Formula, Symmetry, Functional, Remark, Magnetic moment [μB per atom]
SrMg7Hg8Cd16Se32, P-42m, HSEsol, -, 0.00
TbFe8Al4, "I4/mmm, No. 139", r2SCAN, 4f moments left out, 1.45
Y2Ir2O7 (yttrium iridate), "Fd-3m, No. 227", r2SCAN, -, 0.18
CdTi2O5, "Cmcm, No. 63", r2SCAN, -, 0.00
Sc8C3N, R-3m, r2SCAN+rVV10, -, 0.00
PbTb4Te3, "Pm-3m, No. 221", r2SCAN+rVV10, 4f moments left out, 0.00
ZrCl, R-3m, r2SCAN+D4, -, 0.00
TiSi2O6, "C2, No. 5", r2SCAN+rVV10, -, 0.00
Ag8Cd3Sn4WSe12S4, "Cm, No. 8", r2SCAN+rVV10, -, 0.00
Mg8Cd15ZnS24, P1, r2SCANh, -, 0.00
Sc3S, "Cmcm, No. 63", r2SCAN, the magnetic order is undecided, 0.00
Y2ScRu, "Pnma, No. 62", r2SCAN, -, 0.00
MgAgSb, I-4c2, r2SCANh, -, 0.00
Be32TeSe31, "P-43m, No. 215", r2SCAN, -, 0.00
LiAgV2O4F4, "P2/c, No. 13", r2SCAN+rVV10, -, 0.00
PrAuPb, "P63/mmc, No. 194", r2SCAN, 4f moments left out, 0.00
Ba2ScO4, "I4/mmm, No. 139", r2SCAN, -, 0.14
Mg3CdSe4, P-43m, r2SCAN, -, 0.00
La3Ir2, "R-3, No. 148", r2SCAN, the magnetic order is undecided, 0.03
Bi4P2Te3, "P-3m1, No. 164", rev-vdW-DF2, -, 0.00
Ba8AgGa2, C2/m, r2SCAN+rVV10, the magnetic order is undecided, 0.03
Li3Mg5PbBi3, "R3m, No. 160", r2SCAN, -, 0.00
Sr2PtAgSn2, "Pmc21, No. 26", r2SCAN+rVV10, -, 0.00
Tl2TiO3, "Pnma, No. 62", r2SCAN, -, 0.00
CaZrN2, "R-3m, No. 166", r2SCANh, -, 0.00
O3-sodium cobalt oxide, "R-3m, No. 166", r2SCAN+rVV10, -, 0.00
TlCu7Sb8F48, "Fm-3m, No. 225", r2SCAN, -, 0.00
K2C2O4 (dipotassium oxalate), "P21/c, No. 14", r2SCAN+rVV10, -, 0.00
Pt2Sn3, "P63/mmc, No. 194", r2SCAN, -, 0.00
SrTeO3 (strontium tellurite), "P21/c, No. 14", HSE06, -, 0.00
CaRh6Sb4, P-6m2, r2SCAN+rVV10, -, 0.00
ScZr2Ni, "Cmcm, No. 63", r2SCAN, -, 0.00